First-principles data

When Zn2AsBr in R3m ([11-20] axis strained uniaxially by +0.75%) is calculated with PET-OMAD-S (machine-learned potential) (remark: without LO-TO splitting), the highest phonon wavenumber at q = 0 (without LO–TO splitting) is 270 cm-1.